r2SCAN+rVV10 run on WBi [#176] finished: calculated electronic band gap = 0.00 eV
r2SCAN+rVV10 run on RhSbTeO₆ [#163] finished: calculated electronic band gap = 0.68 eV
r²SCAN run on Na2AlO(BO3) [Pna21] finished: calculated electronic band gap = 3.91 eV
r²SCAN run on Sr₂La₂O₅ [#11] finished: calculated electronic band gap = 3.57 eV
r²SCAN run on Ti₂CuSn [#40] finished: calculated electronic band gap = 0.00 eV
r²SCAN run on MoMnC [#43] finished: calculated electronic band gap = 0.00 eV
HSE run on CuZnGaS3 [I212121] finished: calculated electronic band gap = 2.31 eV
HSE run on MnHfO₃ [#148] finished: calculated electronic band gap = 4.76 eV
HSE run on NaLiCdSnS₄ [#7] finished: calculated electronic band gap = 3.26 eV
r²SCAN run on Ba2BiInO6 [Fm-3m] finished: calculated electronic band gap = 0.08 eV
r2SCAN+U run on Mg₃Fe₅Mo₄O₁₆ [#2] finished: calculated electronic band gap = 1.29 eV
r²SCAN run on CuMgGe₃N₅ [#17] finished: calculated electronic band gap = 0.24 eV
r2SCAN+U+rVV10 run on YCu₃CrTc₃O₁₂ [#148] finished: calculated electronic band gap = 0.71 eV
r2SCAN+rVV10 run on La₂YB₃N₆ [#2] finished: calculated electronic band gap = 2.46 eV
HSE run on LiTiPtAl [#216] finished: calculated electronic band gap = 1.69 eV
r²SCAN run on SrGaS3 [C2] finished: calculated electronic band gap = 1.87 eV